Compound; Space group; Functional; 450 nm reflectance [%]; 550 nm reflectance [%]; 633 nm reflectance [%]; 650 nm reflectance [%]
LaPd5Sn; No. 123; r²SCAN; 54; 52; 55; 55
Ta4VW5; No. 123; r²SCAN; 51; 50; 54; 56
F5PtSr; No. 15; r²SCAN; 27; 28; 34; 34
C2NZr6; No. 136; r²SCAN; 38; 40; 42; 42